{"compound": "CaTa2O6", "space_group": "No. 12", "method": "DFT (PBE)", "calculated energy gap [eV]": 4.23, "observed": "CaTa2O6 (phase not stated): band gap = 4.0 eV"}
{"compound": "Li2CrF4", "space_group": "No. 12", "method": "r2SCAN+U", "atomic volume [Å3/atom]": 11.1}
{"compound": "ScCoH6", "space_group": "No. 166", "method": "DFT (PBEsol)", "density [g/cm³]": 3.53}
{"compound": "Ag2HgSI2", "space_group": "No. 36", "method": "hybrid DFT (HSE06)", "calculated energy gap [eV]": 2.42}
{"compound": "RbInSe2", "space_group": "No. 15", "method": "hybrid DFT (HSE06)", "calculated energy gap [eV]": 2.61}
{"compound": "KNaPb2Se3", "space_group": "No. 9", "method": "r2SCAN+rVV10", "net magnetic moment μ [Bohr magnetons per atom]": 0.00}
{"compound": "dolomite-type MgSn(BO3)2", "method": "r2SCAN+rVV10", "calculated energy gap [eV]": 4.72}
{"compound": "BaHfS3", "space_group": "Pnma", "method": "hybrid DFT (HSE06)", "calculated energy gap [eV]": 2.04}
{"compound": "Ag4Cl5F3", "space_group": "Pm", "method": "DFT (r2SCAN)", "atomic volume [Å3/atom]": 21.2}
{"compound": "YRu3Si2", "space_group": "P6/mmm", "method": "DFT (r2SCAN)", "remark": "the magnetic order is undecided", "maximum on-site magnetic moment [Bohr magnetons]": 0.34, "magnetization [T]": 0.12, "magnitude of the spin polarisation P at the Fermi energy [%]": 22, "ferromagnetic stabilization energy relative to the lowest competing magnetic order [meV per magnetic atom]": 3}
{"compound": "AlB2-type WB2", "method": "DFT (r2SCAN)", "shear modulus G [GPa]": 158, "Young's modulus (Y) [GPa]": 410}
{"compound": "RbNdTe2", "space_group": "No. 166", "method": "DFT (PBE)", "remark": "4f moments left out", "net magnetic moment μ [Bohr magnetons per atom]": 0.00}
{"compound": "InRh(BO3)2", "space_group": "No. 148", "method": "r2SCAN+rVV10", "atomic volume [Å3/atom]": 9.7}
{"compound": "ThNi2Pt3", "space_group": "P6/mmm", "method": "DFT (r2SCAN)", "atomic volume [Å3/atom]": 16.6}
{"compound": "In4As2Se3", "space_group": "No. 156", "method": "r2SCAN+rVV10", "density [g/cm³]": 5.67, "energy above the lowest-energy combination of other phases [meV/atom]": 22, "atomization energy per atom [eV atom⁻¹]": 3.27}
{"compound": "ZnNiO2", "space_group": "No. 141", "method": "DFT (r2SCAN)", "maximum on-site magnetic moment [Bohr magnetons]": 1.59, "magnetization [T]": 0.00, "ferromagnetic stabilization energy relative to the lowest competing magnetic order [meV per magnetic atom]": -120}